Q: What does r2SCAN give for CoNb₂Ti in No. 44?
A: The volume is 15.9 Å3/atom.

Q: What does PBEsol give for Mg2Cd3S5 in Cm?
A: The formation energy per atom is -0.95 eV/atom.

Task: estimate the HSE06+D3(BJ) result for Sn2S3Se in P-1 (+0.8% biaxial strain in the (100) plane).
Answer: volume 23.1 Å3/atom

Task: estimate the HSE06 result for ClRb in No. 194.
Answer: highest zone-center phonon frequency of the computed cell 143.2 cm⁻¹